Q: What does DFT-PBE give for CNSc2 (space group P4/mmm)?
A: The calculated density is 3.951 g/cm³, the average distance from each atom to its closest neighbor is 2.298 Å, the cell parameter a is 3.256 Å, the c is 4.597 Å and the average distance from the Sc site to its 6 nearest neighbors is 2.301 Å.